Computed values

Compound & System & Theory & Remark & Pd 3d5/2 binding energy (referenced to the Fermi level, calibrated to one measured line) [eV] & Pd 3d5/2 core-level shift with respect to the substrate line [eV] & Initial-state contribution to the Pd 3d5/2 core-level shift relative to the substrate peak [eV] & Final-state contribution to the Pd 3d5/2 core-level shift relative to the substrate peak [eV] \\
\hline
bare Pd(111) slab & surface Pd atom (bonded to 9 Pd, and to N of the adsorbate; 0.1 Å above the adsorbate-free surface's top heavy atom) beside reacted SiH(NMe2)3 (split into C6H18N3Si (on Pd) and H (on Pd)), coverage 0.95 per nm² & r2SCAN ΔSCF on r2SCAN+rVV10 geometries & its lab check passed, but had no case like this; other products may be lower & 335.40 & 0.32 & 0.28 & 0.04 \\